We ran r²SCAN + a Boltzmann size-effect model on NbPd2 (Immm) ((010) top surface, current along [100], single crystal with fully diffuse surfaces) (remark: not checked against measurements; its bulk resistivity comes from a calculation that missed its lab check) and found that its square-wire resistivity at 295 K and 5 nm linewidth is 18.5 μΩ·cm, its square-wire resistivity at 295 K and 10 nm linewidth is 14.0 μΩ·cm and its square-wire resistivity at 295 K and 20 nm linewidth is 11.7 μΩ·cm. When an O atom (bonded to 2 In, 1 Ga and 1 Zn; 2.71 Å from the defect) at an O vacancy holding two H (charge 0; as two H on metals; the missing O was bonded to 2 In and 1 Zn; nearest metals In at 2.1 Å, In at 2.1 Å, Zn at 2.2 Å, In at 3.2 Å and Zn at 3.2 Å) in a-InGaZnO (In:Ga:Zn = 5:1:3) is calculated with r2SCAN (remark: not checked against measurements; a learned potential made the glass; with the core hole its sign may differ), the ΔEB(O 1s, initial state) with respect to the pristine-film O average is 0.66 eV and the initial-state oxygen 1s core-electron binding energy minus that of the same atom without the defect is -0.52 eV. We ran r2SCAN on Ti-vacancy-assisted migration of Ti-site In in titanium mononitride (path: the lowest for long-range travel) (remark: not checked against measurements) and found that its diffusion energy barrier is 3.81 eV. We ran RPBE//r²SCAN+rVV10 on the reaction HfCp(NMe2)3 → Hf(NMe2)3* + C5H5* (HfCp(NMe2)3 = (cyclopentadienyl)tris(dimethylamido)hafnium) on bare (110) face of tungsten (slab cell with a surface area of 1.13 nm²) (remark: not checked against measurements) and found that its ΔE, separated reactants → adsorbed products is 0.19 eV. When an isolated system of one neutral fluorine atom and one neutral selenium atom (lowest-lying state found, classical elastic scattering, repulsive part of the interaction, F initially at rest, vs. Se lab kinetic energy) is calculated with scalar-relativistic r²SCAN (remark: not checked against measurements), the stopping cross section due to elastic nuclear collisions at 516 eV is 415 eV Å², the stopping cross section due to elastic nuclear collisions at 1547 eV is 766 eV Å², the stopping cross section due to elastic nuclear collisions at 5157 eV is 1210 eV Å² and the stopping cross section due to elastic nuclear collisions at 15470 eV is 1640 eV Å². We ran RPBE on S occupying Mo sites at the coincidence-lattice interface of tetragonal MoSi₂(110) against Ti-terminated TiN(111) (area per solute 0.71 nm², supercell with 4:9 surface cells, rotation angle 0.1°, in-plane strains in TiN of 0.9% and 0.6%) (remark: not checked against measurements; an idealized interface, with no sites tried inside the TiN) and found that its segregation energy at the most stable site, relative to a substitutional site in bulk MoSi₂ (negative = favorable segregation) is -3.12 eV. We ran r²SCAN-D4//ωB97X-D3(BJ) on the gas-phase dissociative ionization e⁻ + Sn(CH2SiMe3)Cl3 → Sn(CH2SiMe3)Cl2 + Cl⁺ + 2 e⁻ (remark: not checked against measurements) and found that its thermodynamic threshold energy at 0 K is 16.70 eV. When niobium at the coincidence-lattice interface of copper (111) with the (0001) face of β-phase Si₃N₄ (area per solute 0.50 nm², supercell with 9:1 surface cells, rotation angle 0°, in-plane strains in Si₃N₄ of -0.3% and -0.3%) is calculated with r2SCAN (remark: not checked against measurements; an idealized interface, with no sites tried inside the Si3N4; the conductor would break within itself first; the fracture surfaces are metastable), the surface segregation energy E_seg^surf relative to substitution in bulk Cu, solute on the Cu fracture surface (negative if bound) is -0.04 eV.